m-phase HfO2(001) on an amorphous SiO2 layer, Hf atom (bonded to 5 O at 1.97 to 2.17 Å; 2.3 Å from the defect's centre; 1.2 Å into the monoclinic HfO2 from the interface) at an O vacancy (charge +2; 0.5 Å into the monoclinic HfO2 from the interface) in a stack; PBEsol ΔSCF on HSE06 geometries (remark: atoms' shifts narrowly missed their lab check; one small model of the interface; atoms move off their sites; the frozen core made Hf's shifts 21% too large in test molecules); Hf 4f binding energy shift with respect to the average peak position within the monoclinic HfO2 without the defect: 1.18 eV; initial-state contribution to the Hf 4f core-level shift relative to the average line inside defect-free monoclinic HfO2: 1.06 eV; final-state contribution to the Hf 4f core-level shift relative to the average line inside defect-free monoclinic HfO2: 0.12 eV
monoclinic hafnium dioxide, complex formed by an O self-interstitial and substitutional Ti on the Hf site, charge +2, atom: Hf with 8 O at 2.06 to 2.70 Å, 2.7 Å from the defect; HSE06 ΔSCF on r2SCAN geometries (remark: such values missed their lab check, which had only other elements; the frozen core may make Hf's shifts 10 to 20% too large); ΔBE(Hf 4f) vs. defect-free bulk: 0.40 eV